DFT results

formula	space group	system	functional	formation energy with Fermi level at valence band top (charge +1) [eV]	formation energy with Fermi level at valence band top (charge -1) [eV]
Cu1 La3 Se7 Si1	P63, no. 173	fluorine incorporated on the selenium sublattice (FSe), 6c site (0.11, 0.58, 0.73), most favorable growth conditions for this defect	r²SCAN+rVV10 with HSE06 band edges	0.11	3.58